Calculated properties

We ran transition-state theory on r2SCAN+rVV10 (no better than guessing on published processes) on the initial uptake of bis(ethylbenzene)molybdenum with no inhibitor on uncovered Mo(110) compared with a SiOCH surrogate, methylated amorphous SiO2 carrying 2.8 Si-bound CH3 and 1.4 OH per nm² (precursor at 10 Pa) (remark: this method missed its lab check on sticking probabilities; first steps on ideal surfaces, not a film's selectivity; one patch of a glass that a learned potential made; the slab may have a lower form; this approach missed its lab check on selectivity; uptake on Mo(110) may be too high; uptake on SiOCH may be too low) and found that its base-10 logarithm of the uptake rate on Mo(110) relative to SiOCH at 150 °C is 14.1.